compound, space group, system, functional, remark, result
Al3PAs2, No. 44, "neutral point defect V_Al (next to 3 As and 1 P), 30-atom cell", r2SCAN, "doubtful: the moment doesn't fit the electron count, so bands are partly filled on this k-mesh", net spin magnetization integrated over the cell 1.255 Bohr magnetons; maximum local spin moment 0.276 Bohr magnetons
cesium tin(IV) iodide (Cs2SnI6), No. 225, "neutral point defect Sn_I, 36-atom cell", LDA, doubtful, net spin magnetization integrated over the cell 0.000 Bohr magnetons; maximum local spin moment 0.000 Bohr magnetons
CuLi5Cl6, No. 156, "point defect Cd_Li (site 2 of 5), 1 in 15", PBE, doubtful, net spin magnetization integrated over the cell 1 Bohr magnetons
AlGa2InO6, No. 8, "point defect Co_Ga (site 1 of 2), 1 in 6", PBEsol, -, net spin magnetization integrated over the cell 4 Bohr magnetons; maximum local spin moment 2.605 Bohr magnetons
CsGeBrI2, Pmm2, "Se substituting for I (site 1 of 3), 25% Se", PBE+D3, doubtful, net spin magnetization integrated over the cell 0.026 Bohr magnetons; maximum local spin moment 0.006 Bohr magnetons
rutile hafnium oxide, -, "point defect N_O, 1 in 16", PBE+rVV10L, -, net spin magnetization integrated over the cell 1 Bohr magnetons; maximum local spin moment 0.499 Bohr magnetons
AlInS3, No. 194, "point defect Sn_In, 12.5% Sn", PBEsol, "doubtful: the moment doesn't fit the electron count, so bands are partly filled on this k-mesh", net spin magnetization integrated over the cell 0.555 Bohr magnetons; maximum local spin moment 0.095 Bohr magnetons
Cd2SSe, No. 160, "point defect As_Se, under +0.5% of biaxial strain in the (0001) plane ({111} on the underlying cubic axes), 14.3% As", PBEsol, "doubtful: the moment doesn't fit the electron count, so bands are partly filled on this k-mesh", net spin magnetization integrated over the cell 0.740 Bohr magnetons; maximum local spin moment 0.139 Bohr magnetons
NaLiNb2O6, R3, "Cl substituting for O (site 1 of 2), 1 in 24", r2SCAN, -, net spin magnetization integrated over the cell 1 Bohr magnetons; maximum local spin moment 0.212 Bohr magnetons
Si4Ge3Sn, No. 6, "neutral point defect V_Ge (site 1 of 3), under +0.75% of biaxial strain in the (100) plane (on the ordered crystal's own axes), 32-atom cell", PBE, -, net spin magnetization integrated over the cell 0.004 Bohr magnetons; maximum local spin moment 0.001 Bohr magnetons
M'-YTaO4, P2/c, "neutral Y-on-Ta antisite, 24-atom cell", PBE, -, net spin magnetization integrated over the cell 2 Bohr magnetons; maximum local spin moment 0.436 Bohr magnetons
HfZr3O8, I-42m, "Nb substituting for Zr (site 1 of 2), 1 in 12", r2SCAN, -, net spin magnetization integrated over the cell 1 Bohr magnetons
AlGa2ScO6, No. 146, "point defect N_O (site 2 of 2), 16.7% N", rSCAN, -, net spin magnetization integrated over the cell 1 Bohr magnetons; maximum local spin moment 0.293 Bohr magnetons
rock-salt KCl, Fm-3m, "S substituting for Cl, 1 in 16", r2SCAN, -, net spin magnetization integrated over the cell 1 Bohr magnetons; maximum local spin moment 0.787 Bohr magnetons
Ge3Si3N8, No. 6, "neutral point defect V_N (site 2 of 8), 28-atom cell", PBE, doubtful, net spin magnetization integrated over the cell 0.970 Bohr magnetons
SnHfO4, No. 113, "point defect Er_Hf, 1 in 4", PBEsol, -, net spin magnetization integrated over the cell 4 Bohr magnetons; maximum local spin moment 3.103 Bohr magnetons
Nb2YLaO8, No. 5, "neutral point defect Nb_i, 24-atom cell", PBEsol, -, net spin magnetization integrated over the cell 1 Bohr magnetons; maximum local spin moment 0.395 Bohr magnetons
CsBe2BO3F2, R32, "Cl substituting for O, 1 in 12", r2SCAN, -, net spin magnetization integrated over the cell 1 Bohr magnetons; maximum local spin moment 0.141 Bohr magnetons
In2CS, No. 160, "point defect Ge_In (4-fold site), 1 in 14", PBE, doubtful, net spin magnetization integrated over the cell 0.926 Bohr magnetons
Li3AgBe4P4, I4mm, "neutral P vacancy (site 2 of 3), 24-atom cell", RPBE, doubtful, net spin magnetization integrated over the cell 0.216 Bohr magnetons; maximum local spin moment 0.017 Bohr magnetons
ZnCdTe2, No. 1, "point defect Sb_Zn (site 2 of 2), 1 in 8", PBEsol, -, net spin magnetization integrated over the cell 1 Bohr magnetons; maximum local spin moment 0.271 Bohr magnetons
zinc-blende CdTe, F-43m, "Bi substituting for Te, 1 in 16", r2SCAN, -, net spin magnetization integrated over the cell 1 Bohr magnetons; maximum local spin moment 0.144 Bohr magnetons
GeSi2N4, No. 122, "neutral point defect V_N, 28-atom cell", LDA, "doubtful: the moment doesn't fit the electron count, so bands are partly filled on this k-mesh", net spin magnetization integrated over the cell 0.546 Bohr magnetons; maximum local spin moment 0.173 Bohr magnetons
Sn2SeTe, No. 166, "neutral point defect V_Se, 28-atom cell", PBEsol, doubtful, net spin magnetization integrated over the cell 0.071 Bohr magnetons
AlFeBi2O6, No. 146, "point defect Pb_Bi (site 2 of 2), 1 in 6", PBE+U, -, net spin magnetization integrated over the cell 14 Bohr magnetons; maximum local spin moment 3.855 Bohr magnetons
MoWO6, P4mm, "neutral Mo vacancy, 32-atom cell", PBE, -, net spin magnetization integrated over the cell 4 Bohr magnetons
Cd3SSeTe, No. 156, "neutral point defect V_Cd (next to 3 S and 1 Te), 36-atom cell", PBE, "doubtful: the moment doesn't fit the electron count, so bands are partly filled on this k-mesh", net spin magnetization integrated over the cell 0.667 Bohr magnetons; maximum local spin moment 0.078 Bohr magnetons
SnSiO4, No. 65, "point defect N_O (4-fold site), 6.25% N", PBEsol, -, net spin magnetization integrated over the cell 1 Bohr magnetons; maximum local spin moment 0.608 Bohr magnetons
Co4GeSi3, R3, "neutral Co-on-Ge antisite, 32-atom cell", PBEsol, "doubtful: the moment doesn't fit the electron count, so bands are partly filled on this k-mesh", net spin magnetization integrated over the cell 5.109 Bohr magnetons; maximum local spin moment 1.863 Bohr magnetons
boron nitride (BN), -, "point defect Si_B in a sheet, 1 in 16", LDA, -, net spin magnetization integrated over the cell 1 Bohr magnetons; maximum local spin moment 0.757 Bohr magnetons
KB3H3, No. 225, "point defect Sr_K, 1 in 8", LDA, "doubtful: the moment doesn't fit the electron count, so bands are partly filled on this k-mesh", net spin magnetization integrated over the cell 0.779 Bohr magnetons; maximum local spin moment 0.142 Bohr magnetons
ilmenite-type zinc metagermanate, No. 148, "neutral point defect Zn_Ge, 40-atom cell", PBEsol, -, net spin magnetization integrated over the cell 2 Bohr magnetons; maximum local spin moment 0.206 Bohr magnetons